r2SCAN on HSE06 geometries run on B4 zinc oxide, substitutional Ag on the Zn site adjacent to substitutional N on the O site, charge +3, spin 1/2, about Cs symmetry, nucleus: Zn with 4 O at 1.91 to 2.00 Å, 4.39 Å from the atom with the most spin, mean of 2 alike (remark: the isotropic part lacks core polarization) finished: ⁶⁷Zn Fermi contact parameter a = 1.05 MHz, axial hyperfine parameter b(⁶⁷Zn) (where A∥ = a + 2b) = 0.10 MHz